First-principles data

We ran DFT (r2SCAN) on an In atom (bonded to 6 O; 2.59 Å from the defect) at an O vacancy holding two H (charge +2; as one H on metal and a hydroxyl; the missing O was bonded to 2 Ga and 2 Zn; nearest metals Ga at 1.8 Å, Ga at 1.9 Å, Zn at 2.6 Å, Zn at 3.4 Å and Zn at 3.6 Å) in amorphous InGaZnO4 of low density (5.24 g/cm³) (remark: such values missed their lab check, which had only other elements; a learned potential made the glass; includes a lasting rearrangement of the glass; the sign means little, as η is near 1) and found that its C_Q(¹¹⁵In) is 137 MHz and its η_Q is 0.96.